{"compound": "WAl2", "space_group": "Fm-3m", "method": "PET-MAD-S 1.6 (machine-learned potential)", "volume [Å³/atom]": 18.4}
{"compound": "ordered CdS0.75Se0.25", "space_group": "Pmm2", "system": "+0.8% (001) biaxial strain", "method": "GGA-PBEsol", "volume [Å³/atom]": 25.7}
{"compound": "CsCdF2I", "space_group": "Pmmm", "system": "-0.5% (001) biaxial strain", "method": "GGA-PBE", "hole mass (harmonic mean over directions) [m_e]": 0.715, "energy relative to the unstrained cell [meV/atom]": 0.123, "mean in-plane stress, positive in tension [GPa]": -0.322}
{"compound": "Re3Mn3In2C2", "space_group": "P-4m2", "method": "GGA-PBE", "remark": "not the ground state; doubtful: it includes the strain energy of another functional's geometry", "formation energy [eV/atom]": 0.22}
{"compound": "Cd2AsBr", "space_group": "R3m", "system": "at 2 GPa", "method": "GGA-PBE", "density [g/cm³]": 5.191, "mean distance to the nearest neighbour [Å]": 2.632, "mean distance from the Br site to its 4 nearest neighbours [Å]": 2.939}
{"compound": "Pd3Ni4Ge4Si", "space_group": "I4mm", "system": "+1% (001) biaxial strain", "method": "LAK", "density of states within about 0.4 eV of the Fermi level [states/eV per atom]": 0.387}
{"compound": "ordered CuI0.25Cl0.75", "space_group": "P-43m", "system": "-1% (111) biaxial strain", "method": "MACE-MPA-0 (machine-learned potential)", "volume [Å³/atom]": 21.8}
{"compound": "ordered Sn0.25Si0.75C", "space_group": "Amm2", "method": "revPBE", "volume [Å³/atom]": 12.0}